Pt2B (space group Pnnm) | HSE06 | electronic density of states near the Fermi level (within about 0.4 eV) 0.190 states/eV per atom | maximum zone-centre phonon frequency ω_max of the modelled cell 603.2 cm⁻¹
B19 TiAu (space group Pmma, orthorhombic) | LDA | electronic density of states near the Fermi level (within about 0.4 eV) 1.224 states/eV per atom | spin polarization near the Fermi level 4.13 %
TiCrMn (space group I4mm) | SCAN | electronic density of states near the Fermi level (within about 0.4 eV) 0.615 states/eV per atom
Ag2SnAsP (space group P2/m, monoclinic), periodic 1/1 multilayer | WC (remark: doubtful: the k-mesh, or the interpolation on it, may be too coarse) | electronic density of states near the Fermi level (within about 0.4 eV) 0.404 states/eV per atom
V2Ni3Pd3 (space group Pmmm, orthorhombic), periodic 1/1 multilayer | BEEF-vdW | electronic density of states near the Fermi level (within about 0.4 eV) 0.953 states/eV per atom | spin polarization near the Fermi level 11.23 % | maximum atom-resolved spin moment 0.560 μ_B
Eu4As2O (space group I4/mmm, tetragonal) | PBEsol+SOC | electronic density of states near the Fermi level (within about 0.4 eV) 2.196 states/eV per atom | maximum atom-resolved spin moment 6.607 μ_B | largest magnitude of the atomic orbital moment μ_L 0.301 μ_B
MnCr (space group P4/mmm, tetragonal), periodic 3/3 multilayer | PBEsol | electronic density of states near the Fermi level (within about 0.4 eV) 1.305 states/eV per atom | spin polarization near the Fermi level 31.11 % | maximum atom-resolved spin moment 1.679 μ_B
MgNb2C (space group R-3m) | r2SCAN | electronic density of states near the Fermi level (within about 0.4 eV) 0.549 states/eV per atom
CdHgSn2Se2 (space group Pmma), 2 + 2 superlattice | HSE06 (remark: doubtful) | electronic density of states near the Fermi level (within about 0.4 eV) 0.145 states/eV per atom
NbIr3 (space group P63/mmc, hexagonal) | HSE06 | electronic density of states near the Fermi level (within about 0.4 eV) 0.284 states/eV per atom
Fe2PtPdSiGe (space group P4mm, tetragonal), periodic 1/1 multilayer | PBEsol+SOC | electronic density of states near the Fermi level (within about 0.4 eV) 0.703 states/eV per atom | maximum atom-resolved spin moment 1.853 μ_B | largest magnitude of the atomic orbital moment μ_L 0.048 μ_B
SrNiPtGe (space group P2/m, monoclinic), periodic 1/1 multilayer | TPSS | electronic density of states near the Fermi level (within about 0.4 eV) 0.514 states/eV per atom